r2SCAN+rVV10 gives Sr$_2$PbSe$_3$ in P4/mmm a net magnetic moment μ of 0.00 μB per atom.
DFT (r2SCAN) predicts that wolframite InTaO$_4$ in P2/c (temperature: 300, grain: 20) has a lattice thermal conductivity anisotropy ratio κ$_{max}$/κ$_{min}$ at 300 K (BTE, r2SCAN) of 1.64, a r2SCAN BTE coherent share of κ$_{lat}$ at 300 K of 3 % and a four-phonon contribution to the total scattering rate of heat-carrying phonons at 300 K (BTE, r2SCAN) of 4 %.
PBEsol, Reuss's bound at 300 K predicts that ZnGaAl$_2$Sb$_4$ in I$\bar{4}$2m has a B$_R$ (300 K, PBEsol) of 50.5 GPa.
r2SCAN+rVV10 gives CrCl$_2$ in Pnnm an electron density-of-states effective mass of 15.62 m_0, an effective electron mass m$_n$* in the direction of lowest mass of 1.37 m_0, a splitting between the lowest and next conduction bands at the conduction band minimum of 0.04 eV, a density of states effective mass of holes m$_{dh}$ of 12.93 m_0, a hole effective mass in the lightest direction of 6.79 m_0 and a hole effective mass in the heaviest direction of 18.87 m_0.
DFT (r2SCAN) predicts that CaHgOBr$_2$ in P2$_1$/c has an E$_{form}$ of -1.62 eV per atom.
DFT (r2SCAN) gives Rh$_2$Se$_3$ in R$\bar{3}$c a net magnetic moment μ of 0.00 μB per atom.
r2SCAN+rVV10 predicts that BaAg$_2$GeS$_4$ in I222 (remark: without LO-TO splitting) has a highest phonon wavenumber at q = 0 (without LO–TO splitting) of 391 1/cm.
DFT (r2SCAN) predicts that BaPbLaF$_7$ in Imm2 has a mass density of 6.41 g/cc, an energy relative to the most stable decomposition products of 63 meV per atom and an atomisation energy per atom of 5.27 eV per atom.
the Bethe-Salpeter equation (on r2SCAN's bands) gives LiLuCl$_4$ in P2/c an E$_b$^BSE (lowest singlet exciton) of 1.436 eV and a ΔE$_{ST}$ of 221.8 meV.
hybrid DFT (HSE06) gives Zn$_3$SiO$_5$ in P1 a net magnetic moment μ of 0.00 μB per atom.
DFT (r2SCAN) predicts that Ba$_2$SiH$_6$ in P3m1 has an E$_{form}$ of -0.42 eV per atom.
DFT (PBEsol) predicts that SrAuZn in P-6m2 has a cell volume per atom of 24.2 Å³/atom.
hybrid DFT (HSE06) predicts that Mg$_2$CdAs$_2$ in P3m1 has a cell volume per atom of 21.8 Å³/atom.
DFT (r2SCAN) predicts that RbAu3 in P-62m has a spectral width of the transparent region above the lowest plasmon frequency of 0.00 eV, a spectral bandwidth of optical hyperbolicity of 2.13 eV, a CIELAB chroma C*$_{ab}$ of 2, a L* value of 75, an a* (+ red, − green) of 2 and a CIELAB b* of 0.00.
r2SCAN with spin-orbit coupling gives Ga$_2$Se$_3$ in C222$_1$ a r2SCAN Rashba coefficient α$_R$ at the CBM of 0.13 eV Å, a single-axis share of the spin texture at the conduction band minimum in r²SCAN of 57 %, an overall proportion of CBM spin polarization along one axis from r2SCAN of 57 % and a ΔE$_{valley}$ (VBM, r2SCAN) of 0.000 meV.
DFT (r2SCAN) predicts that Ca4Hg3Zn4F18 in P-1 has a theoretical band gap of 2.65 eV.